Formula & Symmetry & System & Functional & Remark & Result \\
\hline
amorphous InGaZnO$_4$ quenched at 3 K/ps & - & In atom (bonded to 6 O at 2.07 to 2.51 Å), quenched sample no. 2, free of defects & HSE06 on r²SCAN geometries & such values missed their lab check, which had only other elements; a learned potential made the glass & ¹¹⁵In quadrupolar coupling constant C_Q -288 MHz \\
amorphous In-Ga-Zn oxide (In:Ga:Zn = 3:1:2) & - & O atom (bonded to 3 In and 1 Ga; to 2 In and 2 Ga without the defect; 3.56 Å from the defect) at interstitial H (charge -1; as H on metal; nearest metals Zn at 1.7 Å, Zn at 1.7 Å, In at 3.0 Å, In at 3.2 Å and Ga at 3.3 Å) & r2SCAN & such values missed their lab check; a learned potential made the glass; the structure isn't a minimum in HSE06; usually not the lowest form at this charge; includes a lasting rearrangement of the glass & C_Q(¹⁷O) 3.04 MHz; quadrupole asymmetry parameter η 0.50 \\
4H-SiC & P63mc & O on C's site next to a vacancy of Si, 4H polytype, charge 0, spin 1, on the hexagonal site of C and the quasi-cubic site of Si, about Cs symmetry, nucleus: Si with 4 C at 1.82 to 1.90 Å, 1.82 Å from the atom with the most spin, mean of 2 alike, the lower in isotropic coupling's size of 2 such & r²SCAN on HSE06 geometries & - & Voronoi spin population of the atom 0.005 electrons \\
bare Ru(0001) surface & - & reaction HfCp2Me2 → C12H15Hf* + H* (by C-H scission; HfCp2Me2 = bis(cyclopentadienyl)dimethylhafnium) at a full inhibitor layer of pyridine (bound by pyridine → pyridine*; 2.5 per nm²), less one molecule per cell,, 1.57 nm² supercell & rev-vdW-DF2//r²SCAN+rVV10 & not checked against measurements & E$_{TS}$ − E(separated reactants) -0.85 eV; activation energy E$_a$ referenced to the adsorbed state 0.48 eV; change in transition-state energy due to the inhibitor (inhibited − uninhibited, most favorable site on each) 0.19 eV; ΔE, separated reactants → adsorbed products -1.73 eV \\
*Al(C$_2$H$_5$) → *Al + *C$_2$H$_5$ on NiAl(110), Al/Ni-terminated & - & - & RPBE//rev-vdW-DF2 & this method puts whole depositions too far uphill & surface reaction energy ΔE, each adsorbate in its own cell 1.52 eV \\
baddeleyite (zirconium(IV) oxide) & - & Fe at the Zr position, charge 0, spin 2, about C1 symmetry, nucleus: O with 1 Fe at 1.82 Å and 2 Zr at 2.15 to 2.20 Å, 1.82 Å from the atom with the most spin & PBEsol on HSE06 geometries & the ground state is unsure & a$_{iso}$(¹⁷O) -4.04 MHz; A$_{dip}$(¹⁷O) (A∥ = A$_{iso}$ + 2A_dip) 3.71 MHz; ¹⁷O nuclear quadrupole coupling e²Qq/h -4.23 MHz; Voronoi spin population of the atom 0.162 electrons \\
Cl-covered Si(001)-2×1, strained by −3.0% in its plane & - & reaction GeH4(g) + Cl* → H* + GeH3Cl(g) (exchange with a surface group; the two bonds swap partners) at a surface Si atom, 2.22 nm² cell & HSE06-D3(BJ)//r²SCAN+rVV10 & not checked against measurements & binding energy before reaction (negative if bound) -0.19 eV; ΔE$_{rxn}$ from the separated reactants to the separated products 0.25 eV; E(adsorbed products) − E(separated reactants), before desorption 0.38 eV \\
LuAuAl & P-62m & r2SCAN structure & LAK & - & product of bulk resistivity and electron mean free path for current along a, with constant mean free path 21.0 ×10⁻¹⁶ Ω m²; ρ₀λ product along c (constant mean free path approximation) 10.8 ×10⁻¹⁶ Ω m²; ratio λ/⟨σ⟩ of mean free path to direction-averaged conductivity (constant λ) 16.0 ×10⁻¹⁶ Ω m² \\
B absorbed interstitially just under the (111) surface of Al & - & B: 2.0 at./nm², strongest-binding site ≤ 2.15 Å deep & r²SCAN+rVV10 on rescaled rev-vdW-DF2 geometries & the same calculation in rev-vdW-DF2 missed its lab check on pure metals & formation energy of absorbed B from gas-phase BH$_3$ with 3/2 H$_2$(g) as by-product (negative means exothermic) 0.26 eV \\
a-InGaZnO (In:Ga:Zn = 2:2:1) & - & H atom (of a hydroxyl; nearest O at 1.010 and 1.56 Å; its O has Zn at 1.99 Å (which has 4 O), In at 2.17 Å (5 O), In at 2.59 Å (6 O)) at interstitial H (charge +1; as a hydroxyl; nearest metals Zn at 2.4 Å, In at 2.6 Å, In at 2.7 Å, Zn at 2.8 Å and Ga at 2.9 Å) & r2SCAN & such values missed their lab check, which had only other elements; a learned potential made the glass & electric quadrupole coupling constant C_Q of the ²H nucleus 0.171 MHz; quadrupole asymmetry parameter η 0.04 \\
InP (indium monophosphide) & - & H at an interstitial site, q = +1 & r2SCAN & such values missed their lab check, which had only other elements; one k-point can split like atoms by about 0.3 eV & P 2p E$_B$(defective) − E$_B$(pristine) in the initial-state picture for an atom 1.4 Å from the defect centre 0.76 eV; In 3d E$_B$(defective) − E$_B$(pristine) in the initial-state picture for an atom 2.1 Å from the defect centre 0.84 eV; mean initial-state In 3d binding energy shift of 3 atoms at 3.2 Å from the defect centre, relative to the pristine crystal 0.28 eV; mean initial-state P 2p binding energy shift of 3 atoms at 3.5 Å from the defect centre, relative to the pristine crystal 0.43 eV; mean initial-state P 2p binding energy shift of 6 atoms at 4.3 Å from the defect centre, relative to the pristine crystal 0.26 eV; mean initial-state In 3d binding energy shift of 2 atoms at 4.5 Å from the defect centre, relative to the pristine crystal 0.28 eV \\
vitreous Ta$_3$N$_5$ & - & reaction Ta-N + H2O → Ta-OH + H-N of one molecule with one Ta-N bond, lowest among the bonds of this kind examined & PBE0-D3(BJ) on r²SCAN+rVV10 geometries & the same calculation in r2SCAN+rVV10 missed its lab check on reaction energies; a learned potential made the glass; the search is unsure in glasses with a metal; the attacked bond doesn't fully break & overall reaction energy from the free gas molecule and guest-free glass to the product (negative if downhill) -1.50 eV \\